Simulation summary

Compound & Symmetry & Case & Method & Remark & Result \\
\hline
zinc-blende GaP & F-43m & Mg on Ga's site next to Si on Ga's site, in its lowest form at each charge & HSE06 & not checked against measurements & lowest principal value of the elastic dipole (positive if it expands the crystal) (charge 0) 1.0 eV; middle principal value of the elastic dipole (positive if it expands the crystal) (charge 0) 1.4 eV; highest principal value of the elastic dipole (positive if it expands the crystal) (charge 0) 2.0 eV \\
gaseous C2F5COF & - & name: pentafluoropropionyl fluoride & G0W0@ωB97X-D3(BJ)//ωB97X-D3(BJ) & - & binding energy of occupied level 7 (counted from the highest, with levels of like energy grouped) 17.4 eV; binding energy of occupied level 8 (counted from the highest, with levels of like energy grouped) 18.0 eV; binding energy of occupied level 9 (counted from the highest, with levels of like energy grouped) 18.4 eV; binding energy of occupied level 10 (counted from the highest, with levels of like energy grouped) 18.7 eV \\
(CH₃)₃CNH₂ adsorbed at Ir(111) with 2.5 nm⁻² of pre-adsorbed Me-amd & - & 1.61 nm² cell, Me-amd: N,N'-dimethylacetamidinate & RPBE//rev-vdW-DF2 & the same calculation in rev-vdW-DF2 missed its lab check on clean surfaces; the clean surface's cell may differ in width & change in adsorption energy from the clean surface (positive if weaker) 1.31 eV \\
Ni replacing Si at the (113) twin boundary in C54-phase TiSi₂ & - & one solute atom per 0.72 nm², with a the shortest axis and c the longest & RPBE & not checked against measurements; the fracture surfaces are metastable; may depend strongly on the coverage & Rice-Wang change in the work of separation per solute atom (negative if embrittling) (solute at its most stable site on either fracture surface) 0.46 eV \\
cyclo[CH₂CH₂CH₂CH₂CH₂CH₂CHCH]/θ-CuAl₂(101), Al/Cu termination & - & - & rev-vdW-DF2 & this method missed its lab check on binding energies & harmonic free energy of adsorption at 10 Pa (200 °C) 0.59 eV; harmonic free energy of adsorption at 10 Pa (300 °C) 0.84 eV; harmonic free energy of adsorption at 10 Pa (400 °C) 1.10 eV \\
alpha-quartz silicon(IV) oxide & P3₂21 & complex formed by N replacing O and Zr replacing Si (N_O–Zr_Si), charge +2, spin 1/2, about C1 symmetry, nucleus: O with 2 Si at 1.58 to 1.61 Å, 3.45 Å from the atom with the most spin & HSE06 & - & principal ¹⁷O hyperfine value (smallest in size) 0.59 MHz; principal ¹⁷O hyperfine value (middle in size) 0.66 MHz; principal ¹⁷O hyperfine value (largest in size) -6.93 MHz; core-polarization part of the isotropic ¹⁷O hyperfine coupling 1.87 MHz \\
hexagonal lanthanum sesquioxide & P3̄m1 & complex formed by Sr replacing La and H at an interstitial site (Sr_La–Hᵢ), in its lowest form at each charge & DD-r2SCAN & not checked against measurements & lowest principal value of the elastic dipole (positive if it expands the crystal) (charge 0) 1.3 eV; middle principal value of the elastic dipole (positive if it expands the crystal) (charge 0) 4.9 eV; highest principal value of the elastic dipole (positive if it expands the crystal) (charge 0) 9.0 eV \\
elementary step SiH₄* → SiH₃* + H* on I-covered Mo(110) with 6.2 preadsorbed I atoms per nm² & - & 1.12 nm² cell & r2SCAN+rVV10//rev-vdW-DF2 & not checked against measurements; the layer rearranges into a higher form than its reference, and a lower one may exist; it may split as it lands; an adsorbed state may be short-lived & reaction energy (each species adsorbed separately) -1.08 eV \\
hydroxylated monoclinic ZrO2(001), with 7.5 bridging OH per nm² & - & reaction O-Ta(NMe2)4* + H2O → O-Ta(NMe2)3(OH)* + HNMe2 (co-reactant's ligand exchange; following O-H* + Ta(NMe2)5 → O-Ta(NMe2)4* + HNMe2; the grafted Ta is bonded to two O of the surface), 1.07 nm² cell & r2SCAN+rVV10 & - & highest occupied level of the slab (before the step, relative to vacuum) -4.69 eV; lowest unoccupied level of the slab (before the step, relative to vacuum) -2.04 eV \\
Si(100)-(2×1), with one OH and one H on each dimer, and every OH on the same side of the row, after 3.4 exchanges per nm² of OH for Cl & - & one impact of a neutral 25 eV Ar atom, incident along the normal, on a line that passes 1.39 Å from Cl 1.9 Å above the top and 1.74 Å from Si 0.1 Å below the top, slab at 0 K, depths below the host's highest atom, negative above it & r2SCAN molecular dynamics & one trajectory, not a mean & gain in potential energy (at 1.2 fs) -0.01 eV; gain in potential energy (at 7.1 fs) 0.05 eV; gain in potential energy (at 13 fs) 0.65 eV; gain in potential energy (at 19.1 fs) 3.33 eV; gain in potential energy (at 25.9 fs) 6.32 eV; gain in potential energy (at 33.3 fs) 3.18 eV \\
amorphous In-Ga-Zn-O (In:Ga:Zn = 2:3:1) & - & O atom (neighbours Ga at 1.82 Å (which has 4 O), Ga at 1.84 Å (4 O), In at 2.25 Å (6 O)), defect-free, quenched sample 3, 1 eV broadening, energy scale calibrated to ZnO's measured peak & LAK with a full core hole on r2SCAN geometries & such values missed their lab check; a learned potential made the glass & onset of the O K-edge absorption (where the cross-section reaches 0.25 Mb) 532.44 eV; centroid of the O K-edge absorption (over 528 to 548 eV) 538.57 eV; peak energy of the O K-edge absorption (1st of 2 peaks) 535.1 eV; peak energy of the O K-edge absorption (2nd of 2 peaks) 537.9 eV \\
monoclinic HfO2 & P21/c & In on Hf's site next to Zr on Hf's site, charge +1, spin 1, about C1 symmetry, nucleus: In with 6 O at 2.08 to 2.33 Å, part of the defect, 2.2 Å from the atom with the most spin & HSE06 & the isotropic part lacks core polarization & isotropic ¹¹⁵In hyperfine coupling a -106 MHz; axial ¹¹⁵In hyperfine coupling b (A∥ = a + 2b) 1.65 MHz \\
amorphous In-Ga-Zn oxide (In:Ga:Zn = 2:1:3) & - & O atom (bonded to 2 In, 1 Ga and 1 Zn; 2.73 Å from the defect) at an O vacancy holding one H (charge +1; as H on metal; the missing O was bonded to 2 In and 2 Zn; nearest metals Zn at 2.0 Å, In at 2.1 Å, In at 2.4 Å, Zn at 2.5 Å and Zn at 3.5 Å) & LAK on r2SCAN geometries & such values missed their lab check; a learned potential made the glass & quadrupole coupling C_Q of ¹⁷O -1.95 MHz \\
polar orthorhombic (Pca21) Hf0.5Zr0.5O2 with Be on 3.12% of the cation sites and compensating vacancies on 1.56% of the O sites & - & (001) film at +2% biaxial strain, one quasi-random Zr16Hf15BeO63 cell, uniform polarization reversal with the polar and spacer layers swapping roles & r2SCAN+rVV10 & - & mean travel of the anions relative to the cations 0.461 Å; effective charge of an anion over its travel -1.93 e \\
wurtzite-type Al₀.₆₇Sc₀.₃₃N(0001) capacitor with Ti-terminated TiN(111) electrodes at zero bias & - & 8 cation planes thick, ordered alloy with zigzag chains of the rarer cation, rock-salt TiN strained to fit the film, abrupt single-domain model, with Hf in place of all the outermost cations at its top interface, polarized away from the top interface & LDA on r2SCAN+rVV10 geometries & not checked against measurements; the electrode is strained by up to 5.6% & out-of-plane electric field in the film (negative if it opposes the polarization) 5.5 MV/cm \\
clean Cu(111) & - & band of the symmetric Cu-C stretch of C bonded to three Cu and O (mixed with the motion of the slab's own bonds; skeletal bend at Cu bonded to C and 9 Cu; one mode per cell) at the reacting site after the step Mo(CO)6 → Mo(CO)5* + CO*, 0.9 nm² cell & rev-vdW-DF2 & not checked against measurements; the product may have lower forms & infrared intensity (per cell, field normal to the surface) 0.1 km/mol \\